formula, system, method, remark, ¹⁷⁷Hf isotropic hyperfine parameter a_iso [MHz], axial part (A∥ − A_iso)/2 of the ¹⁷⁷Hf hyperfine tensor [MHz]
m-HfO2, "substitutional vanadium impurity at the Hf site, charge -1, spin 1, about C1 symmetry, nucleus: Hf with 7 O at 2.07 to 2.26 Å, 3.39 Å from the atom with the most spin, mean of 2 alike", r2SCAN on HSE06 geometries, hardly checked against measurements for such a metal; the isotropic part lacks core polarization, 3.65, 0.16